Compound & Symmetry & Case & Functional & Result \\
\hline
Ta₄NbC₅(0 0 1) surface & #87 & 6.7 Å film & DFT-PBEsol & E_vac − E_F 3.59 eV \\
BaPbSn₂O₆ & #25 & neutral Ba_Pb defect, 40-atom cell & DD-PBE0 & theoretical maximum gap around the Fermi energy 3.062 eV; theoretical electronic gap between occupied and empty levels 3.062 eV \\
BaV₂O₆ (barium metavanadate) & #12 & (0 1 0) surface plane, 7.5 Å film & MS0 & ionization energy 6.95 eV \\
CaHf₂Ir₂ & #139 & Sc_Hf defect, 1 in 10 & DFT-PBEsol & energy of substitution 0.05 eV \\